compound; system; functional; remark; result
amorphous HfO2 (6.7 F nm⁻²); ligand transfer F* + SiBr4 → Br* + SiFBr3, which hands Br to a top Hf atom (originally bonded to 5 F and 1 O), surface unit cell of 1.19 nm²; r2SCAN+rVV10; "one patch of a glass that a learned potential made; the surface is metastable, as it has a lower form"; "q_Bader(Hf, reacting atom) at the TS 2.77 e; q_Bader(F, reacting atom) at the TS -0.87 e; q_Bader(Si, reacting atom) at the TS 2.74 e; q_Bader(Br, reacting atom) at the TS -0.59 e"
Ru(tmm)(CO)3 adsorbed on Ru(0001) precovered with 7.5 NH per nm²; 1.59 nm² cell, tmm: trimethylenemethane; rev-vdW-DF2; -; "minimum Ru-Ru bond length between adsorbate and surface 2.74 angstrom; shortest interfacial C–Ru bond, adsorbate C to surface Ru 2.10 angstrom; shortest interfacial H–Ru bond, adsorbate H to surface Ru 1.89 angstrom; shortest interfacial O–Ru bond, adsorbate O to surface Ru 2.17 angstrom; longest ruthenium-carbon bond length in the adsorbate 2.29 angstrom; longest carbon-carbon bond length in the adsorbate 1.50 angstrom"
SiHCl2* dissociation to SiCl2* + H* at the (111) surface of rhodium; -; harmonic transition-state theory on rev-vdW-DF2; "this method missed its lab check on barriers; the saddle is mainly another motion than the bond's breaking"; "log10 kf(200 °C) in s⁻¹ 11.0; log10 kf(300 °C) in s⁻¹ 11.3; log10 kf(400 °C) in s⁻¹ 11.5; log10 of the reverse rate constant in s⁻¹ at 300 °C, per site at unit coverages 4.1"
GeS2 glass; one He atom, at the top of the barrier in one periodic cell's bottleneck, closest contact 2.66 Å between He of the gas and S of the glass, opening centred 2.25 Å from the nearest atom of the undisturbed structure; r2SCAN+rVV10; a learned potential made the glass; "Bader charge on He -0.03 e; greatest distance moved by any atom of the glass 0.46 angstrom; strain energy stored in the glass 0.12 eV"
tetragonal (P42/nmc) ZrO2 doped with 6.25 at.% Ti (cation basis); Zr30Ti2O64 SQS supercell, one configuration, matched to the polar phase's (111) plane at -2% biaxial strain, own lowest-energy orientation; r2SCAN meta-GGA; "the same calculation in r2SCAN+rVV10 missed its lab check; linear only in small fields"; "mean static dielectric constant at fixed strain 44.0; static ε^S33 in the film frame, fourfold axis at ~55° to the film normal 53.2; smallest eigenvalue of the static εr tensor at zero strain change 18.7; middle principal static relative permittivity at fixed strain 46.1; largest principal static dielectric constant at fixed strain 67.1"
zircon-type hafnium silicate; Mg interstitial defect (Mg(i)); HSE06 hybrid DFT; "a lower state may be missing; the carriers may be the host's own; the host's gap may be too narrow; this method missed its lab check"; "trap level Et − Ev (2+/0) 5.37 eV; trap depth Ec − Et (2+/0) 1.84 eV"
a-SiO2 (4.1 OH/nm²); "C atom (in C6H14NSi; bonded to 3 H and Si; one of 2 alike) of the adsorbed product of the step O-H* + SiMe3(NC4H8) → O-SiMe2(NC4H8)* + CH4, surface coverage 0.69 nm⁻²"; r2SCAN on r2SCAN+rVV10 geometries; "one small patch, and a learned potential made the glass; the surface is metastable, as it has a lower form; the product may have lower forms"; "ground-state q_Bader(C) -0.70 e; C Bader charge (core-hole state, incl. hole charge) -1.40 e; Bader electrons gained by the adsorbate upon core-hole creation (overestimates the charge transfer) 0.08"
Pd_4 cluster on uncovered β-Mo2N(001); most stable flat-lying geometry; DFT (PBEsol); -; "shortest Pd-Pd bond length in the cluster 2.74 angstrom; d_min(N_surf) 2.08 angstrom; sum of the Bader charges of the cluster atoms -1.58 e; cluster net spin magnetic moment from Hirshfeld analysis 0.0 Bohr magnetons; cluster–substrate binding energy excluding the relaxation of the detached cluster (positive = bound) 13.56 eV"
gaseous AlMe2(OCH2CF3); name: dimethyl(2,2,2-trifluoroethoxo)aluminium; ωB97X-D3(BJ); -; zero-point vibrational energy (ZPVE) 3.261 eV
(0001) surface of β-Si3N4 bearing 6.0 NH2 and 6.0 NH per square nanometer; gain peak (mostly the rock of CH3 bonded to N) in the infrared difference spectrum (after less before, reacting groups only, field normal to the surface, 20 cm-1 line width) of the step N-H* + SiMe3(NMe2) → N-SiMe2(NMe2)* + CH4, 1.5 nm² supercell; r2SCAN+rVV10; "not checked against measurements; the product may have lower forms"; infrared intensity per cell of a single line as high as the gain peak 10 km/mol
amorphous indium gallium zinc oxide with an atomic ratio of In:Ga:Zn = 2:2:1; "O atom (bonded to 1 In, 2 Ga and 1 Zn; to 1 In and 2 Ga without the defect; 3.47 Å from the defect) at interstitial H (charge +1; as a hydroxyl; nearest metals Ga at 2.4 Å, In at 2.5 Å, Ga at 2.5 Å, Zn at 2.6 Å and Ga at 2.9 Å)"; r2SCAN meta-GGA; "such values missed their lab check; a learned potential made the glass"; "¹⁷O QCC (C_Q) -3.85 MHz; asymmetry parameter η of the electric field gradient tensor 0.51"
low-density non-crystalline InGaZnO4 (mass density 4.75 g/cm³); Zn atom (bonded to 4 O at 1.84 to 2.46 Å), quenched sample no. 3, free of defects; r2SCAN with semicore states; "such values missed their lab check; a learned potential made the glass; the sign means little, as η is near 1"; ⁶⁷Zn quadrupolar coupling constant C_Q -44.4 MHz